Simulation summary

A-type La2O3, yttrium at the lanthanum position (Y_La), charge +1, spin 1/2, about C1 symmetry, nucleus: La with 7 O at 2.32 to 2.80 Å, 2.8 Å from the atom with the most spin by DD-PBE0 on HSE06 geometries (remark: the isotropic part lacks core polarization) -> ¹³⁹La Fermi contact hyperfine coupling -18.3 MHz, lanthanum-139 axial hyperfine parameter b (with A∥ = a + 2b) 0.78 MHz